Calculated properties

Sn2BiPCl2, free-standing 2D crystal by r2SCAN+SOC (remark: doubtful) -> ionization energy 4.58 eV